First-principles data

1. interstitial O in amorphous In-Zn-O with an In/Zn atomic ratio of 5/1, charge -2, as an oxide ion, with O bonded to In at 2.09 Å, In at 2.11 Å, In at 2.19 Å, In at 2.33 Å: DFT (r2SCAN) (remark: a learned potential made the glass) highest harmonic frequency from a partial Hessian of the defect atoms only 584 cm-1, Bader charge q_Bader of that O -1.30 e
2. F interstitial in amorphous In₂O₃, charge -1, as a fluoride ion, with F bonded to In at 2.20 Å, In at 2.27 Å, In at 2.45 Å, In at 2.48 Å: DFT (r2SCAN) (remark: a learned potential made the glass) highest harmonic frequency from a partial Hessian of the defect atoms only 370 cm-1, Bader charge q_Bader of that F -0.81 e
3. interstitial O in amorphous In-Zn oxide (In:Zn = 2:1), charge -2, as an oxide ion, with O bonded to Zn at 1.90 Å, Zn at 1.98 Å, In at 2.10 Å: DFT (r2SCAN) (remark: a learned potential made the glass) highest harmonic frequency from a partial Hessian of the defect atoms only 573 cm-1, Bader charge q_Bader of that O -1.28 e